ωB97M-V//ωB97X-D3(BJ) run on the gas-phase protolysis MoHCp(CO)3 + HI → MoHI(CO)3 + CpH (remark: this method missed its lab check on activation energies; the saddle lies below the separated products) finished: Δ‡H at 298 K (singlet PES, referenced to separated reactants) = 133.6 kJ/mol
DFT (PBEsol) run on Pt [No. 225], [010] step on the (100) surface, unreconstructed monolayer-high step modeled by a (301) vicinal slab with 5.9 Å terraces, at the Pt site having 9 neighbors within a radius of 3.32 Å finished: z − z_bulk (z along the outward normal of the vicinal surface) = 0.09 angstrom, mean bond strain with respect to the bulk crystal = -0.1 %, centre of gravity of the occupied d states referenced to the Fermi energy = -2.72 eV
transition-state theory on r2SCAN+rVV10 run on a-TiSi₂O₆, reaction Si-O + NH3 → Si-NH2 + H-O of one molecule with one Si-O bond, for one representative 1.63 Å Si–O bond, attacked Si coordinated by 4 O, leaving O by 2 Si, Si–O–Si angle 126° (remark: not checked against measurements; a learned potential made the glass; other bonds change too; the search is unsure in glasses with a metal; counted from a lower form of the glass; no tunnelling or back reaction) finished: lg r at 400 °C (reaction frequency r per bond in s⁻¹, gas uptake equilibrated at 1 bar) = -7.7, lg r at 900 °C (reaction frequency r per bond in s⁻¹, gas uptake equilibrated at 1 bar) = -2.2
rev-vdW-DF2 run on GaSe-type Ga₂SeTe bilayer (upper layer Se-Ga-Ga-Te, lower layer Te-Ga-Ga-Se, from the bottom) sliding from AbbA BccB to AbbA CaaC stacking, stacking listed bottom to top, anions in uppercase (remark: not checked against measurements) finished: cell parameter a (kept at the isolated-layer value) = 3.945 angstrom, change in the electrostatic potential step (top vacuum minus bottom vacuum) = 27.4 mV, switchable P_2D (half the absolute change in vertical dipole per area) = 0.121 pC/m, C11 (2D, monolayer) = 63.9 N/m, C12 (2D, monolayer) = 13.8 N/m
harmonic transition-state theory on RPBE//rev-vdW-DF2 run on the reaction Rh(cod)(Cp)* → Rh(cod)* + (Cp)* on Rh(211) precovered with 11.2 H per nm², 1.78 nm² cell, cod: 1,5-cyclooctadiene (remark: the barrier may be too high, as the path starts above the reactants' lowest state; may be too fast, as any rise to the separated fragments isn't counted) finished: log10 γ (reaction probability per gas-phase collision with the surface, no blocking by the layer, 300 °C) = -21.8
hybrid DFT (HSE06) run on monoclinic HfO₂, Lu(Hf)–Ti(Hf), +1 charge state, S = 1, near-C1 symmetry finished: spin population summed over all Hf atoms = -0.06 electrons, spin population summed over all Lu atoms = 0.00 electrons, spin population summed over all O atoms = 2.10 electrons, spin population summed over all Ti atoms = -0.04 electrons
DD-r2SCAN run on α-quartz SiO2 [P3221], C on O's site next to interstitial Li, net spin 0 μB at charge +3 and 1 μB at charge +2 (remark: the same atoms are lower as another defect; one charge is never the lowest (negative U); the pair isn't bound at some charges; an unsure charge correction; such values missed their lab check) finished: lattice relaxation energy in charge state +3, starting from the relaxed structure of charge state +2 = 1.57 eV, Huang–Rhys factor on the q = +3 potential energy surface, starting from the q = +2 structure = 22, effective harmonic phonon energy of the q = +3 potential energy curve in the +3/+2 configuration coordinate diagram = 63 meV, lattice relaxation energy in charge state +2, starting from the relaxed structure of charge state +3 = 1.61 eV, Huang–Rhys factor on the q = +2 potential energy surface, starting from the q = +3 structure = 22, effective harmonic phonon energy of the q = +2 potential energy curve in the +3/+2 configuration coordinate diagram = 67 meV
hybrid DFT (HSE06) run on SiO2 on Si(001) (model 3), Si dangling bond (backed by three Si, a centre of the Pb family) with added OH near the interface, 0.9 Å into the Si from interface 1 (remark: one site in one model; the passivant also bonds to other atoms; its rebonding leaves an atom further out short of a bond; its depth differs with its charge) finished: spin-only total magnetic moment of the supercell, charge state +2 = 0.00 μB